DFT results

Within PET-OMat-S+D3(BJ) (machine-learned potential), I substituting for Se in ZrSSe (P3m1) (1 in 9) is found to have a substitution energy of -0.19 eV. Within AM05, a Sb_Si center (site 2 of 2) in SnSi2N4 (P21/m) (1 out of 8) (remark: doubtful: it includes the strain energy of another functional's geometry) is found to have a substitution energy of 5.65 eV. A Sb_Sn center in SnMg2SiN4 (I-4) (1 out of 4) was studied in PET-OMat-S (machine-learned potential), where its substitution energy equals 1.15 eV. A Ge_In center in alpha′-InAg3 (1 out of 8) was studied in PBE, where its substitution energy equals 0.53 eV. Within PBEsol, an Au_Mg center in zinc-blende magnesium selenide (F-43m) (1 out of 27) is found to have a substitution energy of 3.68 eV. Within PBEsol, a B_C center (next to 5 Hf and 1 Ti) in TiHf2C3 (I4/mmm) (1 out of 15) is found to have a substitution energy of 1.21 eV. P substituting for O (next to 2 Zr) in Ba2HfZrO6 (P4/mmm) (1 in 18) was studied in PBE, where its substitution energy equals 7.47 eV. Within PBE+D4, a Te_P center (site 1 of 2) in In3P2Sb (P3m1) (1 out of 8) (remark: doubtful: it includes the strain energy of another functional's geometry) is found to have a substitution energy of 0.23 eV.